Simulation summary

TaMoS4 (P-6m2, #187); LDA; electronic DOS in a window of about ±0.2 eV centered on the Fermi energy: 0.390 states/eV per atom
MoReS4, nanosheet; RPBE; electronic DOS in a window of about ±0.2 eV centered on the Fermi energy: 0.596 states/eV per atom
HfZrTiN3 (P3m1, #156), (0001)-plane biaxial strain: +1%; WC; electronic DOS in a window of about ±0.2 eV centered on the Fermi energy: 0.343 states/eV per atom
NaScNb2O6 (P4/mmm, #123); AM05; electronic DOS in a window of about ±0.2 eV centered on the Fermi energy: 0.522 states/eV per atom
Mg3Sb2As2P2 (Cmm2, #35); r2SCAN; electronic DOS in a window of about ±0.2 eV centered on the Fermi energy: 0.227 states/eV per atom
W7Mo (P-4m2, #115), uniaxial strain ε = -1.5% along [110]; PBEsol; electronic DOS in a window of about ±0.2 eV centered on the Fermi energy: 0.337 states/eV per atom; strain-induced change in total energy: 3.584 meV atom⁻¹; σ_uniaxial (tensile > 0): -4.776 GPa
EuGe2-type barium disilicide, -4.5% biaxial strain in (0001), no Poisson relaxation; PBE; electronic DOS in a window of about ±0.2 eV centered on the Fermi energy: 0.314 states/eV per atom; Fermi-surface average of v_F: 5.690 10⁵ m/s; strain-induced change in total energy: 53.55 meV atom⁻¹; avg. in-plane stress (+ = tension): -8.273 GPa
LiCd3 (Pm-3m); PBE; electronic DOS in a window of about ±0.2 eV centered on the Fermi energy: 0.337 states/eV per atom; Fermi-surface average of v_F: 11.88 10⁵ m/s; G_H: 16.71 GPa; Hill-averaged Young's modulus: 44.68 GPa; c11: 59.34 GPa; c12: 38.99 GPa
VAsBr (P3m1, #156), uniaxial strain ε = -1% along [1-100]; optB88-vdW; electronic DOS in a window of about ±0.2 eV centered on the Fermi energy: 0.711 states/eV per atom; Fermi-surface average of v_F: 2.224 10⁵ m/s; spin polarization around the Fermi energy: 20.94 %; highest spin magnetic moment among all atomic sites: 0.676 Bohr magnetons
Cs3Sr (Pm-3m, #221); PBEsol; electronic DOS in a window of about ±0.2 eV centered on the Fermi energy: 1.317 states/eV per atom; Fermi-surface average of v_F: 3.061 10⁵ m/s; G_H: 1.47 GPa; Hill-averaged Young's modulus: 3.81 GPa; c11: 3.74 GPa; c12: 2.74 GPa
HgPtBi (P4/nmm, #129), external pressure of 1.5 GPa; WC (remark: doubtful); electronic DOS in a window of about ±0.2 eV centered on the Fermi energy: 0.495 states/eV per atom
MgTaSc2 (Pmm2, #25), external pressure of 8 GPa; PBE (remark: doubtful: the average over energy may be far from the value at the Fermi level itself, and can even change the other way); electronic DOS in a window of about ±0.2 eV centered on the Fermi energy: 1.173 states/eV per atom